DFT results

formula	symmetry	system	functional	remark	result
L1₁-ordered PtCu	-	-	TASK	not checked against measurements	Sharvin conductance per unit area through the (0001) plane 0.488 ×10¹⁵ S/m²; Sharvin conductance per unit area through the (101̄0) plane 1.01 ×10¹⁵ S/m²; Sharvin conductance per unit area through the (112̄0) plane 1.04 ×10¹⁵ S/m²; Sharvin conductance per unit area through the (101̄1) plane 1.01 ×10¹⁵ S/m²; orientation-averaged ballistic conductance per unit area 0.904 ×10¹⁵ S/m²
orthorhombic ZrAu₃	Pmmn	axes labelled so that a is shorter than b	hybrid DFT (HSE06)	not checked against measurements	Sharvin conductance per unit area through the (111) plane 0.503 ×10¹⁵ S/m²; orientation-averaged ballistic conductance per unit area 0.525 ×10¹⁵ S/m²
MnP-type iridium monosilicide	Pnma	r2SCAN-optimized geometry with lattice parameters b < a < c	LAK	the lattice has imaginary phonons at 295 K in one or more functionals	Sharvin conductance per unit area through the (111) plane 0.567 ×10¹⁵ S/m²
Heusler CuAuZn₂	Fm3̄m	relaxed using the r2SCAN functional	hybrid DFT (HSE06)	the lattice has imaginary phonons at 295 K in one or more functionals	Sharvin conductance per unit area through the (001) plane 0.932 ×10¹⁵ S/m²; Sharvin conductance per unit area through the (110) plane 0.913 ×10¹⁵ S/m²; Sharvin conductance per unit area through the (111) plane 0.952 ×10¹⁵ S/m²
rhombohedral Li₂BaMg₂Si₂	R3̄m	relaxed using the r2SCAN functional	DFT (r2SCAN)	its Fermi surface is small, so slight doping could change this greatly; it has a gap, or nearly one, in some functional, so may be no metal	Sharvin conductance per unit area through the (0001) plane 0.0255 ×10¹⁵ S/m²; Sharvin conductance per unit area through the (101̄0) plane 0.0271 ×10¹⁵ S/m²; Sharvin conductance per unit area through the (112̄0) plane 0.0271 ×10¹⁵ S/m²; Sharvin conductance per unit area through the (101̄1) plane 0.0270 ×10¹⁵ S/m²
LiAuSn	P63/mmc	r2SCAN structure	DFT (r2SCAN)	-	Sharvin conductance per unit area through the (0001) plane 0.645 ×10¹⁵ S/m²; Sharvin conductance per unit area through the (101̄0) plane 0.488 ×10¹⁵ S/m²; Sharvin conductance per unit area through the (112̄0) plane 0.488 ×10¹⁵ S/m²; Sharvin conductance per unit area through the (101̄1) plane 0.583 ×10¹⁵ S/m²
tetragonal LaPd₂Ge₂	I4/mmm	relaxed using the r2SCAN functional	DFT (PBEsol)	-	Sharvin conductance per unit area through the (001) plane 0.728 ×10¹⁵ S/m²; Sharvin conductance per unit area through the (100) plane 0.519 ×10¹⁵ S/m²; Sharvin conductance per unit area through the (110) plane 0.518 ×10¹⁵ S/m²; Sharvin conductance per unit area through the (101) plane 0.583 ×10¹⁵ S/m²; Sharvin conductance per unit area through the (111) plane 0.554 ×10¹⁵ S/m²
tetragonal CaIrSi₃	I4mm	relaxed using the r2SCAN functional	DFT (r2SCAN)	-	Sharvin conductance per unit area through the (001) plane 0.517 ×10¹⁵ S/m²; Sharvin conductance per unit area through the (100) plane 0.439 ×10¹⁵ S/m²; Sharvin conductance per unit area through the (110) plane 0.451 ×10¹⁵ S/m²; Sharvin conductance per unit area through the (101) plane 0.468 ×10¹⁵ S/m²; Sharvin conductance per unit area through the (111) plane 0.457 ×10¹⁵ S/m²
orthorhombic MoPt₂	Immm	r²SCAN geometry, a < b < c setting	LAK	the lattice has imaginary phonons at 295 K in one or more functionals	Sharvin conductance per unit area through the (111) plane 1.06 ×10¹⁵ S/m²
cubic NaPd₃O₄	Pm3̄n	relaxed using the r2SCAN functional	LAK	-	Sharvin conductance per unit area through the (001) plane 0.309 ×10¹⁵ S/m²; Sharvin conductance per unit area through the (110) plane 0.344 ×10¹⁵ S/m²; Sharvin conductance per unit area through the (111) plane 0.366 ×10¹⁵ S/m²
orthorhombic W₃NiB₃	Cmcm	r²SCAN geometry, a < b < c setting	DFT (PBEsol)	-	Sharvin conductance per unit area through the (111) plane 0.497 ×10¹⁵ S/m²
orthorhombic LaZn₂	Imma	r²SCAN geometry, a < c < b setting	r²SCAN + spin-orbit coupling	-	Sharvin conductance per unit area through the (111) plane 0.520 ×10¹⁵ S/m²
hexagonal Al₃Ir	P6₃/mmc	-	r²SCAN + spin-orbit coupling	not checked against measurements; the lattice has imaginary phonons at 295 K in one or more functionals	Sharvin conductance per unit area through the (0001) plane 0.335 ×10¹⁵ S/m²; Sharvin conductance per unit area through the (101̄0) plane 0.229 ×10¹⁵ S/m²; Sharvin conductance per unit area through the (112̄0) plane 0.233 ×10¹⁵ S/m²; Sharvin conductance per unit area through the (101̄1) plane 0.252 ×10¹⁵ S/m²; orientation-averaged ballistic conductance per unit area 0.266 ×10¹⁵ S/m²
orthorhombic CaRhIn	Pnma	r2SCAN-optimized geometry with lattice parameters b < a < c	hybrid DFT (HSE06)	-	Sharvin conductance per unit area through the (111) plane 0.540 ×10¹⁵ S/m²
L12 ScIr₃	Pm3̄m	relaxed using the r2SCAN functional	DFT (r2SCAN)	-	Sharvin conductance per unit area through the (001) plane 1.19 ×10¹⁵ S/m²; Sharvin conductance per unit area through the (110) plane 1.19 ×10¹⁵ S/m²; Sharvin conductance per unit area through the (111) plane 1.18 ×10¹⁵ S/m²
Cu3Au-type HfRh₃	-	relaxed using the r2SCAN functional	r²SCAN + spin-orbit coupling	-	Sharvin conductance per unit area through the (001) plane 0.985 ×10¹⁵ S/m²; Sharvin conductance per unit area through the (110) plane 0.991 ×10¹⁵ S/m²; Sharvin conductance per unit area through the (111) plane 1.02 ×10¹⁵ S/m²
hexagonal Zr₅ZnSn₃	P6₃/mcm	relaxed using the r2SCAN functional	DFT (PBEsol)	-	Sharvin conductance per unit area through the (0001) plane 0.521 ×10¹⁵ S/m²; Sharvin conductance per unit area through the (101̄0) plane 0.221 ×10¹⁵ S/m²; Sharvin conductance per unit area through the (112̄0) plane 0.225 ×10¹⁵ S/m²; Sharvin conductance per unit area through the (101̄1) plane 0.447 ×10¹⁵ S/m²
hexagonal ScAuAl	P6̄2c	relaxed using the r2SCAN functional	LAK	-	Sharvin conductance per unit area through the (0001) plane 0.361 ×10¹⁵ S/m²; Sharvin conductance per unit area through the (101̄0) plane 0.197 ×10¹⁵ S/m²; Sharvin conductance per unit area through the (112̄0) plane 0.190 ×10¹⁵ S/m²; Sharvin conductance per unit area through the (101̄1) plane 0.313 ×10¹⁵ S/m²
L10 CuAu	P4/mmm	-	RPBE	not checked against measurements; the lattice has imaginary phonons at 295 K in one or more functionals	Sharvin conductance per unit area through the (001) plane 0.837 ×10¹⁵ S/m²; Sharvin conductance per unit area through the (100) plane 0.955 ×10¹⁵ S/m²; Sharvin conductance per unit area through the (110) plane 0.902 ×10¹⁵ S/m²; Sharvin conductance per unit area through the (101) plane 0.880 ×10¹⁵ S/m²; Sharvin conductance per unit area through the (111) plane 0.921 ×10¹⁵ S/m²; orientation-averaged ballistic conductance per unit area 0.902 ×10¹⁵ S/m²
ZrPdSi	Pnma	r2SCAN structure, axes b < a < c	hybrid DFT (HSE06)	its Fermi surface is small, so slight doping could change this greatly	Sharvin conductance per unit area through the (001) plane 0.0376 ×10¹⁵ S/m²; Sharvin conductance per unit area through the (100) plane 0.0405 ×10¹⁵ S/m²; Sharvin conductance per unit area through the (010) plane 0.0542 ×10¹⁵ S/m²; Sharvin conductance per unit area through the (110) plane 0.0524 ×10¹⁵ S/m²; Sharvin conductance per unit area through the (101) plane 0.0385 ×10¹⁵ S/m²; Sharvin conductance per unit area through the (011) plane 0.0511 ×10¹⁵ S/m²
SrRu2P2	I4/mmm	r2SCAN structure	DFT (PBEsol)	-	Sharvin conductance per unit area through the (001) plane 0.313 ×10¹⁵ S/m²; Sharvin conductance per unit area through the (100) plane 0.374 ×10¹⁵ S/m²; Sharvin conductance per unit area through the (110) plane 0.365 ×10¹⁵ S/m²; Sharvin conductance per unit area through the (101) plane 0.380 ×10¹⁵ S/m²; Sharvin conductance per unit area through the (111) plane 0.366 ×10¹⁵ S/m²
TiPdGe	P-62m	r2SCAN structure	r²SCAN + spin-orbit coupling	-	Sharvin conductance per unit area through the (0001) plane 0.161 ×10¹⁵ S/m²; Sharvin conductance per unit area through the (101̄0) plane 0.118 ×10¹⁵ S/m²; Sharvin conductance per unit area through the (112̄0) plane 0.120 ×10¹⁵ S/m²; Sharvin conductance per unit area through the (101̄1) plane 0.154 ×10¹⁵ S/m²
orthorhombic Au₂PbP₂	Cmcm	r²SCAN geometry, a < c < b setting	r²SCAN + spin-orbit coupling	-	Sharvin conductance per unit area through the (001) plane 0.364 ×10¹⁵ S/m²; Sharvin conductance per unit area through the (100) plane 0.442 ×10¹⁵ S/m²; Sharvin conductance per unit area through the (010) plane 0.335 ×10¹⁵ S/m²; Sharvin conductance per unit area through the (110) plane 0.443 ×10¹⁵ S/m²; Sharvin conductance per unit area through the (101) plane 0.447 ×10¹⁵ S/m²; Sharvin conductance per unit area through the (011) plane 0.375 ×10¹⁵ S/m²
face-centered cubic gold	-	relaxed using the r2SCAN functional	hybrid DFT (HSE06)	-	Sharvin conductance per unit area through the (001) plane 0.857 ×10¹⁵ S/m²; Sharvin conductance per unit area through the (110) plane 0.898 ×10¹⁵ S/m²; Sharvin conductance per unit area through the (111) plane 0.844 ×10¹⁵ S/m²
KRh2P2	I4/mmm	r2SCAN structure	LAK	-	Sharvin conductance per unit area through the (001) plane 0.0685 ×10¹⁵ S/m²; Sharvin conductance per unit area through the (100) plane 0.390 ×10¹⁵ S/m²; Sharvin conductance per unit area through the (110) plane 0.384 ×10¹⁵ S/m²; Sharvin conductance per unit area through the (101) plane 0.374 ×10¹⁵ S/m²; Sharvin conductance per unit area through the (111) plane 0.376 ×10¹⁵ S/m²
Pd5CdSe	P4/mmm	r2SCAN structure	LAK	-	Sharvin conductance per unit area through the (001) plane 0.284 ×10¹⁵ S/m²; Sharvin conductance per unit area through the (100) plane 0.310 ×10¹⁵ S/m²; Sharvin conductance per unit area through the (110) plane 0.314 ×10¹⁵ S/m²; Sharvin conductance per unit area through the (101) plane 0.328 ×10¹⁵ S/m²; Sharvin conductance per unit area through the (111) plane 0.319 ×10¹⁵ S/m²
cubic La₃Pt₃Bi₄	I4̄3d	relaxed using the r2SCAN functional	DFT (r2SCAN)	without dispersion, so weakly bound layers or chains may lie too far apart	Sharvin conductance per unit area through the (001) plane 0.198 ×10¹⁵ S/m²; Sharvin conductance per unit area through the (110) plane 0.189 ×10¹⁵ S/m²; Sharvin conductance per unit area through the (111) plane 0.191 ×10¹⁵ S/m²
koutekite (Cu₅As₂)	-	r²SCAN geometry, c < a < b setting	r²SCAN + spin-orbit coupling	-	Sharvin conductance per unit area through the (001) plane 0.524 ×10¹⁵ S/m²; Sharvin conductance per unit area through the (100) plane 0.552 ×10¹⁵ S/m²; Sharvin conductance per unit area through the (010) plane 0.539 ×10¹⁵ S/m²; Sharvin conductance per unit area through the (110) plane 0.550 ×10¹⁵ S/m²; Sharvin conductance per unit area through the (101) plane 0.543 ×10¹⁵ S/m²; Sharvin conductance per unit area through the (011) plane 0.519 ×10¹⁵ S/m²
B2 YCu	-	relaxed using the r2SCAN functional	DFT (r2SCAN)	-	Sharvin conductance per unit area through the (001) plane 0.603 ×10¹⁵ S/m²; Sharvin conductance per unit area through the (110) plane 0.667 ×10¹⁵ S/m²; Sharvin conductance per unit area through the (111) plane 0.696 ×10¹⁵ S/m²
tetragonal RhGa₃	P4₂/mnm	relaxed using the r2SCAN functional	DFT (PBEsol)	-	Sharvin conductance per unit area through the (001) plane 0.181 ×10¹⁵ S/m²; Sharvin conductance per unit area through the (100) plane 0.114 ×10¹⁵ S/m²; Sharvin conductance per unit area through the (110) plane 0.116 ×10¹⁵ S/m²; Sharvin conductance per unit area through the (101) plane 0.151 ×10¹⁵ S/m²; Sharvin conductance per unit area through the (111) plane 0.142 ×10¹⁵ S/m²
orthorhombic Ru₂Si	Pnma	r2SCAN-optimized geometry with lattice parameters b < a < c	DFT (r2SCAN)	-	Sharvin conductance per unit area through the (001) plane 0.544 ×10¹⁵ S/m²; Sharvin conductance per unit area through the (100) plane 0.501 ×10¹⁵ S/m²; Sharvin conductance per unit area through the (010) plane 0.754 ×10¹⁵ S/m²; Sharvin conductance per unit area through the (110) plane 0.656 ×10¹⁵ S/m²; Sharvin conductance per unit area through the (101) plane 0.547 ×10¹⁵ S/m²; Sharvin conductance per unit area through the (011) plane 0.698 ×10¹⁵ S/m²
hexagonal ZrOsGe	P6̄2m	relaxed using the r2SCAN functional	hybrid DFT (HSE06)	-	Sharvin conductance per unit area through the (0001) plane 0.731 ×10¹⁵ S/m²; Sharvin conductance per unit area through the (101̄0) plane 0.229 ×10¹⁵ S/m²; Sharvin conductance per unit area through the (112̄0) plane 0.229 ×10¹⁵ S/m²; Sharvin conductance per unit area through the (101̄1) plane 0.642 ×10¹⁵ S/m²